First-principles data

Calculations on the (110) facet of AgBiMg (space group F-43m, cubic) (11.7-Å-thick slab) with r²SCAN yield a work function of 4.1 eV.

With r²SCAN, we obtain for the (11-20) facet of As₂CdSn₂ (space group R-3m, rhombohedral) (4.0-Å-thick slab) a surface energy of 0.5 J/m².

With r²SCAN, we obtain for a neutral O interstitial in Zr8C3N2 (space group C2/m) (26-atom cell, from the pure elements) a defect formation energy of -6.0 eV.

Calculations on Au5Cu4 (space group I4/mmm) with EAM (force field) yield an elastic constant C44 of 56.83 GPa, a Poisson's ratio (Hill average) of 0.388, a longitudinal speed of sound in a polycrystal of 3.493 km/s, a transverse speed of sound in a polycrystal of 1.496 km/s and an elastic Debye temperature of 204.9 K.

Calculations on the Sb_Se defect (site 2 of 3) in MoSe₃TeZr (space group P3m1, trigonal) (1/12 substitution) with LAK yield a density of states within about 0.4 eV of the Fermi level of 0.450 states/eV per atom.

With GGA-PBEsol, we obtain for Ba₃Ga₂Zn₄ (space group C2/m, monoclinic) an energy of formation of -0.2 eV per atom.

With SG4, we obtain for Pb₂SSeSn₂Te₂ (space group Pmm2, orthorhombic) an energy of formation of -0.4 eV per atom.

With PET-OMat-S (machine-learned potential), we obtain for a neutral Mg interstitial in Ca5Mg (space group P-62m) (36-atom cell, Ca-rich) a defect formation energy of 0.8 eV.

Calculations on the neutral Vac_Y defect in GaPd₄Sn₃Y₂ (space group P-4m2, tetragonal) (30-atom supercell, elemental reference states) with PET-MAD-S 1.6 (machine-learned potential) yield a defect formation energy of 3.6 eV.

With BLYP, we obtain for CaCo₂P₂ (space group P3₂21, trigonal) (remark: doubtful: the k-points may have missed a band edge, or a crossing of bands) a calculated gap between filled and empty levels of 0.097 eV.

Calculations on Cs₄Hg₄K₃RbTe₄ (space group P222, orthorhombic) with HSE yield a calculated band gap of 2.4 eV.

With DFT-LDA, we obtain for Ba₂Zn (space group I4/mcm, tetragonal) a lowest optical phonon at the zone centre (negative if imaginary) of -43.50 cm⁻¹.

Calculations on the Sb_Al defect in CsCl-type ruthenium monoaluminide (dopant: Sb, 12.5%) with r²SCAN yield a lattice constant a of 3.010 Å, a mean distance from the doped site to its 8 nearest neighbours of 2.628 Å and a change in volume per atom of 2.779 %.

Calculations on the Zn_Pt defect in B20 AlPt (space group P2₁3, cubic) (1/16 substitution) with DFT-LDA (remark: doubtful: it includes the strain energy of another functional's geometry) yield a substitution energy of 1.7 eV.

With PET-OMat-S (machine-learned potential), we obtain for the (010) surface of Sr5Ca (space group Pmmn) (12.5 Å film) a surface energy of 0.3 J/m².

Calculations on Re substituting for Sn in δ-AuSn (space group P63/mmc) (1 in 16) with r²SCAN yield a density of states within about 0.4 eV of the Fermi level of 0.374 states/eV per atom, a spin polarisation near the Fermi level of -3.48 % and a largest spin moment on one atom of 2.652 μB.

With WC, we obtain for FeAlGe (space group P42/mmc) a density of states within about 0.4 eV of the Fermi level of 0.677 states/eV per atom.

With HSE, we obtain for AlTa₆Ti₈ (space group R-3, rhombohedral) a calculated band gap of 0.0 eV.

With GAM, we obtain for the (100) facet of S₂Sb₆Te₇ (space group C2/m, monoclinic) (8.3-Å-thick slab) a calculated band gap of 0.8 eV.

Calculations on the (10-11) facet of Al₄Cu (space group R-3m, rhombohedral) (12.1-Å-thick slab) with GGA-PBEsol yield a density of states within about 0.2 eV of the Fermi level of 0.347 states/eV per atom.

Calculations on the neutral Vac_Sb defect (4-fold site) in Mg₄RbSb₃ (space group P4/mmm, tetragonal) (32 atoms per supercell) with TASK yield a largest spin moment on one atom of 0.034 μB.

With r²SCAN, we obtain for the As_O defect (1-fold site) in α-divanadium pentoxide (space group Pmmn, orthorhombic) (1/20 substitution) a net spin moment of the cell of 5 μB.

Calculations on the neutral Vac_Pt defect (site 2 of 3) in AlGa₃La₂Pt₄ (space group P-4m2, tetragonal) (30 atoms per supercell) with r²SCAN yield a density of states within about 0.4 eV of the Fermi level of 0.597 states/eV per atom.

With DFT-LDA, we obtain for the (10-10) facet of Au₂Nb (space group P6/mmm, hexagonal) (4.0-Å-thick slab) a work function of 5.7 eV.

Calculations on the (001) facet of Bi₄Pt₂Rh (space group C2/m, monoclinic) (18.2-Å-thick slab) with MS1 yield a calculated band gap of 0.0 eV.

Calculations on the (0001) facet of I₃InSn (space group R-3, rhombohedral) (7.8-Å-thick slab) with MACE-MPA-0 (machine-learned potential) yield a surface energy of 0.1 J/m².

With GGA-PBEsol, we obtain for the neutral Vac_C defect (site 5 of 5) in C₅MoTiZr₃ (space group Cm, monoclinic) (30 atoms per supercell) a density of states within about 0.4 eV of the Fermi level of 0.248 states/eV per atom.

Calculations on the (010) facet of AsGePZn (space group Cc, monoclinic) (7.8-Å-thick slab) with HSE yield an electron affinity of 4.4 eV.

With r²SCAN, we obtain for a neutral Ga-on-Sb antisite (site 2 of 7) in Ga6AlSb7 (space group P1) (28-atom cell) a mean outward shift of the defect site's first shell of neighbours of -0.154 Å and a largest shift of a host atom of 0.177 Å.

With r²SCAN, we obtain for the neutral S_Se defect in CaSSeSr (space group R3m, rhombohedral) (28 atoms per supercell) a mean outward shift of the defect site's first shell of neighbours of -0.050 Å and a largest shift of a host atom of 0.056 Å.

Calculations on In3Se (space group R-3m) with PET-MAD-S 1.6 (machine-learned potential) yield an energy of formation of -0.3 eV per atom.

With GGA-PBEsol, we obtain for Te substituting for At (site 1 of 4) in CdAt3 (space group C2) (1 in 24) a net spin moment of the cell of 1 μB and a largest spin moment on one atom of 0.385 μB.